Computed values

Ca5PtAg2 in #55 was studied in r2SCAN, where its formation energy from the elements equals -0.45 eV per atom.
Y3MgPd8 in #160 was studied in r2SCAN, where its formation energy from the elements equals -0.76 eV per atom.
Mn5Rh6Ge in Immm was studied in r2SCAN, where its formation energy from the elements equals -0.51 eV per atom.
Within r2SCAN, TiCoPtZn in #216 is found to have a formation energy from the elements of -0.64 eV per atom.
Within r2SCAN, Cs2Zn3RhF12 in #166 is found to have a formation energy from the elements of -2.50 eV per atom.
NaFeBr4 in #112 was studied in r2SCAN+U+rVV10, where its formation energy from the elements equals -0.96 eV per atom.
Within r2SCAN, Ba3Lu2O5Se in #123 is found to have a formation energy from the elements of -3.22 eV per atom.
Fe5O3F7 in P1 was studied in r2SCAN+U, where its formation energy from the elements equals -2.25 eV per atom.
CaLa2Cu6 in #191 was studied in r2SCAN, where its formation energy from the elements equals -0.15 eV per atom.
Within r2SCAN+rVV10, BaAt2 in #189 is found to have a formation energy from the elements of -1.82 eV per atom.
Within r2SCAN, Sr3NiIn3 in #12 is found to have a formation energy from the elements of -0.42 eV per atom.
LaIn3 in #221 was studied in r2SCAN, where its formation energy from the elements equals -0.59 eV per atom. Experimentally, it has a formation enthalpy of -49.94 kcal/mol (AuCu3 type, 298 K, DTA).
Within r2SCAN+rVV10, C3H10Br3HgN in #14 is found to have a formation energy from the elements of -0.33 eV per atom.
Sr8Pt2In in #12 was studied in r2SCAN, where its formation energy from the elements equals -0.45 eV per atom.
NbNi4Ag in F-43m was studied in r2SCAN, where its formation energy from the elements equals -0.12 eV per atom.
Within r2SCAN+rVV10, Na3SbTe3 in #198 is found to have a formation energy from the elements of -0.77 eV per atom.